First-principles data

Within r2SCAN+rVV10, the band of the torsion of OH bonded to Hf (one mode per cell) at the reacting site before the step Hf-O-H* + Zr(NMe2)4 → Hf-O-Zr(NMe2)3* + HNMe2 (earlier: HfCl4 binds at O-H and loses Cl as HCl, then H2O replaces the grafted group's Cl with OH, releasing HCl (three times)) on α-cristobalite SiO2(101) with 4.9 single silanols per nm² (1.6 nm² cell) (remark: such values missed their lab check in r2SCAN+rVV10; less sure, as it couples to atoms that were held) is found to have a ν̃_harm of 429 1/cm and an ω_harm (D in place of H) of 328 1/cm.